Calculated properties

We ran r2SCAN shifted to the HSE06 gap with spin–orbit coupling on orthorhombic silver bismuth indium sulfide AgBi₂InS₅ in Cmc2₁ and found that its refractive index at long wavelengths is 3.05, its electronic permittivity is 9.32, its refractive index at 589 nm is 3.66, its birefringence at long wavelengths is 0.187, its birefringence at 589 nm is 0.197 and its onset of direct absorption at 1 per μm is 1.78 eV.

When orthorhombic La-Co-Zn compound La₁₂Co₅Zn in Immm is calculated with DFT (r2SCAN), the field gradient Vzz (Zn) is 1.68 ×10²¹ V/m², the field gradient's asymmetry (Zn) is 0.21, the quadrupole coupling size (Zn) is 4.96 MHz and the highest NQR line (Zn) is 1.47 MHz.

When tetragonal Ti-Fe-Ni compound Ti₂FeNi in P4/mmm is calculated with DFT (r2SCAN), the states at the Fermi level is 0.87 per eV per atom.

When monoclinic barium iron niobium oxide Ba₄FeNbO₈ in P2₁/c is calculated with r2SCAN+U, the energy above hull is 0.0 meV/atom and the density is 5.81 g/cm³.